Simulation summary

Within BEEF-vdW, MgLaNO (Pmc2₁) is found to have a mean electron effective mass of 0.40 m_e. Within GGA-PBEsol, Rb₂MgCdF₆ (Fm-3m) is found to have a mean electron effective mass of 0.51 m_e. SrCaNBr (R3m) was studied in HLE17, where its mean electron effective mass equals 0.71 m_e. InBr₂I (C2/m) was studied in rVV10, where its mean electron effective mass equals 0.41 m_e. BaAu2O2 (I41/amd) was studied in r²SCAN, where its mean electron effective mass equals 0.34 m_e. Ba₂SrTi₃O₉ (P3m1) was studied in r²SCAN, where its mean electron effective mass equals 0.87 m_e. Within mBEEF, Li₃YAs₂ (P-3m1) is found to have a mean electron effective mass of 0.34 m_e. YAlPAs (R3m) was studied in MS1, where its mean electron effective mass equals 1.51 m_e.